Computed values

Calculations on the (001) surface of stannite Cu2HgGeTe4 in I-42m (another cut) with r²SCAN+rVV10 yield a surface energy σ of 0.62 J/m2.